DFT results

Within DD-r2SCAN, a Re-on-Sn substitution in rutile tin dioxide (total magnetization (μB): 2 for q = +1, 3 for q = 0) (remark: such values missed their lab check) is found to have a free-to-bound emission linewidth at 0 K (hole capture in charge state 0) of 0.54 eV.
Within rev-vdW-DF2, cyclo[CH(SiI3)CHCHCHCH]* dissociation to (Cp)* and SiI3* over the Si-terminated hexagonal MoSi2(10-11) surface is found to have a Si-C bond length in the transition state (breaking bond) of 2.71 Å, an abs(ν_imag) at the TS, rigid slab of 62 cm⁻¹, a Bader charge on the adsorbate in the transition state (net) of -1.12 e and a ΔZPE‡ (forward) of -0.05 eV.
Within HISS, an N dangling bond bonded to two Si, close to the interface of Si3N4 on polar GaN faces (2.7 Å into the amorphous Si3N4 from interface 1, the Ga face, (0001), of GaN against Si3N4, total charge 0, reaction: N-H + H′2 → N-H′ + HH′) (remark: one path at one site in one model; more than one step, with one saddle converged; only one step of a longer route, starting from an intermediate; not checked against measurements) is found to have an activation barrier in the forward direction of 1.42 eV.
Within HSE06 on r2SCAN geometries, an O atom (bonded to 2 Ga and 2 Zn; 3.41 Å from the defect) at interstitial H (charge -1; as a hydroxyl; nearest metals Ga at 2.4 Å, Ga at 2.6 Å, Zn at 2.6 Å, Ga at 2.7 Å and Zn at 2.9 Å) in amorphous gallium zinc oxide with an atomic Ga:Zn ratio of 5:1 (remark: such values missed their lab check; a learned potential made the glass; metals trap two of the electrons; includes a lasting rearrangement of the glass) is found to have a ¹⁷O NMR quadrupolar coupling parameter C_Q of -1.15 MHz.
Within r2SCAN, Bi-doped 4H-SiC (P6₃mc, 0.781% of C sites substituted, 3.8×10²⁰ cm⁻³) (periodic supercell, dopant charge state q = 0, h site next to 4 Si, undoped r2SCAN cell parameters, site point group 3m, SOC not included) (remark: not checked against measurements; another form is close in energy, and other methods may prefer it; its carriers are neither clearly free nor bound) is found to have a calculated mean energy of the minority-spin Bi p level in the gap relative to the VBM of 0.34 eV, a calculated lower edge of the minority-spin Bi p in-gap level relative to the valence band maximum of 0.11 eV, a calculated upper edge of the minority-spin bismuth p level in the band gap above the valence-band maximum of 0.59 eV, a percent occupancy of the minority-spin Bi p level in the forbidden gap of 100 % and a Bi projection of the minority-spin Bi p-like in-gap band of 27 %.
A C atom (in C4H12N2Sb; bonded to 3 H and N; one of 4 alike) of the adsorbed product of the step O-H* + Sb(NMe2)3 → O-Sb(NMe2)2* + HNMe2 on hydroxylated α-cristobalite SiO2(101) (single silanols, 4.9 OH/nm²) (surface concentration Γ = 0.61 nm⁻²) was studied in r2SCAN on r2SCAN+rVV10 geometries (remark: the product may have lower forms; less sure, as electrons probably drifted into a level that the hole pulls down), where its atoms-in-molecules (AIM) charge on C with the core vacancy present and its charge counted equals -0.73 e and its increase in the adsorbate's Bader electron population with the core hole (an overestimate of the charge transfer) equals 0.07.
Within r2SCAN, an O atom (bonded to 3 In and 1 Zn; 4.00 Å from the defect) at an O vacancy (charge +2; the missing O was bonded to 3 In; nearest metals In at 2.1 Å, In at 2.1 Å, In at 2.7 Å, Zn at 3.0 Å and In at 3.8 Å) in amorphous In-Zn oxide (In:Zn = 5:1) (remark: such values missed their lab check; a learned potential made the glass; the sign means little, as η is near 1) is found to have a ¹⁷O NMR quadrupolar coupling parameter C_Q of 0.98 MHz and an EFG asymmetry parameter η of 0.99.
Within r2SCAN, vacancy-mediated migration of Si in dimolybdenum carbide (space group Pbcn, no. 60) (Mo-site substitution plus Mo vacancy, a < c < b cell convention, element-rich limits at the elemental phases or spontaneous vacancy onset, ignoring other compounds) (remark: this method missed its lab check; diffusion in real samples may be far faster) is found to have an activation energy of diffusion with equilibrium vacancies, Mo-rich of 4.69 eV and an activation energy of diffusion with equilibrium vacancies, C-rich of 4.44 eV.
A gain peak (mostly the umbrella of CH3 bonded to Si) in the infrared difference spectrum (after less before, reacting groups only, field normal to the surface, 20 cm-1 line width) of the step SiMe3(NMe2) → SiMe3* + NMe2* on bare InAs(110) (1.6 nm² cell) was studied in r2SCAN+rVV10 (remark: not checked against measurements; the product may have lower forms), where its ΔI_IR gained per cell (equal-height single line) equals 7.1 km/mol.
An O atom (bonded to 1 In and 3 Zn; 3.47 Å from the defect) at an O vacancy (charge 0; the missing O was bonded to 1 Ga and 3 Zn; nearest metals Zn at 1.5 Å, Ga at 1.6 Å, Zn at 2.0 Å, Zn at 2.7 Å and Zn at 3.5 Å) in In-Ga-Zn oxide (amorphous, 1:3:6 metal atomic ratio) was studied in r2SCAN (remark: such values missed their lab check; a learned potential made the glass), where its ¹⁷O NMR quadrupolar coupling parameter C_Q equals -1.07 MHz and its EFG asymmetry parameter η equals 0.07.
Within ωB97M-V//ωB97X-D3(BJ), the gas-phase dissociative ionization e⁻ + Pd(MeCp)(allyl) → Pd(MeCp) + allyl⁺ + 2 e⁻ (remark: not checked against measurements; far from the other functionals) is found to have a thermodynamic energy threshold E_thr at 0 K of 10.83 eV.
the surface reaction CH2CHCHCH_ads → CHCHCHCH_ads + H_ads on HfN(100), Hf/N termination was studied in harmonic transition-state theory on RPBE//rev-vdW-DF2, where its log10 of the forward rate constant in s⁻¹ at 200 °C equals 1.9, its log10 of the forward rate constant in s⁻¹ at 300 °C equals 3.8, its log10 of the forward rate constant in s⁻¹ at 400 °C equals 5.2 and its log10 k_b (s⁻¹ per site, unit coverages) at 300 °C equals 4.7.
ScCl3 adsorbed on Sc/Si-terminated ScSi(010) (axes c < a < b) was studied in RPBE//rev-vdW-DF2 (remark: the same calculation in rev-vdW-DF2 missed its lab check), where its ΔE_ads (negative for stable adsorption) equals -2.87 eV and its energy of formation from Sc(s), HCl(g) and H2(g) equals -7.26 eV.
Within PBEsol (partly with r2SCAN force constants) + T-matrix, interstitial As in β-gallium oxide (space group C2/m, no. 12) (defect charge of +5) (remark: not checked against measurements; the defect's scattering is probably a little low; a charged defect's resonance can depend on the cell's size) is found to have a lowest resonance frequency of phonon scattering from scattering phase shifts, sharp and broad resonances alike of 2.1 THz.
Within DD-r2SCAN, a Si-on-Hf substitution next to a W-on-Hf substitution in monoclinic hafnium oxide (space group P21/c, no. 14) (total magnetization (μB): 1 for q = +3, 0 for q = +2) (remark: the same atoms are lower as another defect; such values missed their lab check) is found to have a vertical photoluminescence energy for electron capture at charge +3 of 4.41 eV.
Within r2SCAN, an In atom (bonded to 5 O; to 6 O without the defect; 2.55 Å from the defect) at an O vacancy with one H 2.4 Å away (charge -1; as H on metal; the missing O was bonded to 3 In and 1 Ga; the metals nearest to the vacant site are Ga at 1.4 Å, In at 1.9 Å, In at 2.1 Å, In at 2.5 Å and Ga at 3.4 Å) in amorphous InGaZnO4 (remark: such values missed their lab check, which had only other elements; a learned potential made the glass; it may ionize in a larger cell; metals trap two of the electrons, and in HSE06 such forms are almost never as stable as charge +1; the sign means little, as η is near 1) is found to have a C_Q(¹¹⁵In) of 156 MHz and an EFG asymmetry parameter η of 0.92.